Calculated properties

crystal & symmetry & case & functional & remark & result \\
\hline
monoclinic hafnium(IV) oxide & - & H–In complex ($\mathrm{H_{i}}$–$\mathrm{In_{Hf}}$), spin state with total moment 1 μB for defect charge +1 and 0 μB for defect charge 0 & DD-r2SCAN & such values missed their lab check & E$_{em}$^vert (e⁻ capture, initial q = +1) 4.19 eV \\
HfZrO4 & Pc & Ti on Hf's site, net spin 1 μB at charge -1 and 2 μB at charge -2 & DD-r2SCAN & the host also self-traps holes; such values missed their lab check & vertical photoluminescence energy for hole capture at charge -2 4.39 eV; vertical hole photoionization energy of the defect in charge state -1 6.28 eV \\
diamond cubic elemental silicon & - & Pt–As complex ($\mathrm{Pt_{Si}}$–$\mathrm{As_{Si}}$), spin state with total moment 1 μB for defect charge 0 and 2 μB for defect charge -1 & DD-r2SCAN & the spin is unsure; such values missed their lab check & E$_{em}$^vert (e⁻ capture, initial q = 0) 0.06 eV; E$_{abs}$ for electron photoemission to the conduction band from q = -1 (vertical) 0.30 eV; vertical photoluminescence energy for hole capture at charge -1 0.85 eV; vertical hole photoionization energy of the defect in charge state 0 1.08 eV \\
3C-SiC & F-43m & Au on Si's site, net spin 3 μB at charge 0 and 2 μB at charge -1 & r2SCAN & the spin is unsure; such energies were too low in their lab check & E$_{em}$^vert (e⁻ capture, initial q = 0) 0.16 eV; E$_{abs}$ for electron photoemission to the conduction band from q = -1 (vertical) 0.62 eV; vertical photoluminescence energy for hole capture at charge -1 1.11 eV; vertical hole photoionization energy of the defect in charge state 0 1.57 eV \\